DFT results

At the r2SCAN+rVV10 level, Cd4Te3Se [P-43m] shows a selenium 4p occupation number per atom of 5.2 and an occupied Se 4p band centre relative to the VBM of -2.36 eV.
According to r2SCAN, MgZnIn14 [P4/mmm] has an absorptive part of the interband relative permittivity at 0.5 eV of 197, an absorptive part of the interband relative permittivity at 0.75 eV of 91, an absorptive part of the interband relative permittivity at 1 eV of 57, an absorptive part of the interband relative permittivity at 1.25 eV of 56, an absorptive part of the interband relative permittivity at 1.5 eV of 33 and an absorptive part of the interband relative permittivity at 2 eV of 13.